## Mn3Co4Ga in I4/mmm, (100) surface, 9.9 Å film
DFT (PBEsol) results
electron work function: 4.82 eV

## C6NbTi5 in C2/m, (010) face, 4.6 Å film
DFT (PBEsol) results
electron work function: 3.98 eV

## Ga3NiRu2Zr3 in P-62m, (10-10) face, 18.4 Å film
optPBE-vdW results
electron work function: 4.13 eV

## Ca5In4Zn in P4/mmm, (110) face, 5.3 Å film
DFT (LDA) results
remark: doubtful: the cells may differ in a second way, such as a distortion that only some of them made, so their differences needn't come from the stated change
electron work function: 2.45 eV

## Hf3Pd2Ru, (110) film, about 9 Å thick, with Pt for the outermost Pd
DFT (PBEsol) results
electron work function: 4.12 eV

## Al4CoNi2 in R-3m, (0001) face, 6.5 Å film
rev-vdW-DF2 results
electron work function: 4.61 eV

## Ag2Al in P4/nmm, (101) face, 11.1 Å film
DFT (r2SCAN) results
electron work function: 4.21 eV

## CoPtNiSi3 in R3m, (11-20) surface, 7.4 Å film
DFT (PBEsol) results
remark: doubtful: the cells may differ in a second way, such as a distortion that only some of them made, so their differences needn't come from the stated change
electron work function: 4.90 eV

## rock-salt ThN in Fm-3m, (001) surface, 12.8 Å film
hybrid DFT (HSE06) results
electron work function: 1.71 eV
observed: ThN (Fm-3m): work function = 3.1 eV

## Cr6PtRh5 in Immm, (001) face, 5.6 Å film
DFT (PBEsol) results
remark: doubtful
electron work function: 4.87 eV

## Ag6Al in I4/mmm, (101) surface, 8.7 Å film
r2SCAN+SOC results
electron work function: 4.15 eV

## CuHfSc2 in P4/mmm, (110) face, 6.7 Å film
hybrid DFT (HSE06) results
electron work function: 3.16 eV

## GaRuScZr in P4mm, (110) face, 9.2 Å film
r2SCAN+SOC results
electron work function: 4.17 eV

## AlCr5 in P4/mmm, (101) face, 8.2 Å film
BLYP results
remark: doubtful
electron work function: 3.12 eV

## Ge4Pd2Sr3 in C2/m, (001) face, 17.5 Å film
HISS results
electron work function: 3.42 eV

## CrB-type manganese monoboride, (100) face, 4.4 Å film
SOGGA results
electron work function: 4.35 eV